Simulation summary

According to PBEsol, orthorhombic NbZr3CN3 (Amm2, No. 38) has a compression modulus of 273 GPa. According to PBEsol, trigonal PbNa2S2 (P-3m1, No. 164) has a compression modulus of 41 GPa.